DFT results

formula; method; remark; result
monoclinic ZrTe3(001) covered by tetragonal Nb5Si3(110); r2SCAN+rVV10; -; "work of separation W_sep 2.03 J m⁻²; closest atomic contact across the interface 2.78 angstrom; interfacial contact potential -0.984 eV"
cubic TaN(100) covered by TiSi2(001) [Fddd], lattice match 2; r2SCAN+rVV10; -; "work of separation W_sep 2.63 J m⁻²; closest atomic contact across the interface 2.12 angstrom; interfacial contact potential 0.571 eV"
P-3m1 Ta2C(01-11) on R-3m LaCuO2(01-12); r2SCAN+rVV10; this method failed a lab check: work of separation; work of separation W_sep 2.11 J m⁻²
hexagonal MoSe2(0001) covered by rhombohedral ScCl3(0001); r2SCAN+rVV10; -; "work of separation W_sep 0.208 J m⁻²; closest atomic contact across the interface 3.59 angstrom; interfacial dipole energy -0.0311 eV"
cubic InP(110) covered by cubic Cs2TeCl6(110); r2SCAN+rVV10; -; "work of separation W_sep 0.139 J m⁻²; closest atomic contact across the interface 2.74 angstrom; interfacial dipole energy -0.965 eV"
hexagonal Si3N4(10-10) covered by monoclinic HfSe3(101); r2SCAN+rVV10; -; "work of separation W_sep 0.711 J m⁻²; closest atomic contact across the interface 2.30 angstrom; interfacial dipole energy -0.789 eV"
tetragonal CaMoO4(112) covered by monoclinic La2SiO5(100); r2SCAN+rVV10; -; "work of separation W_sep 1.15 J m⁻²; closest atomic contact across the interface 2.46 angstrom; interfacial dipole energy -1.96 eV"
Fd-3m La2Hf2O7(110) on Fd-3m Si(110); r2SCAN+rVV10; -; "work of separation W_sep 1.24 J m⁻²; closest atomic contact across the interface 1.70 angstrom; interfacial dipole energy -1.95 eV"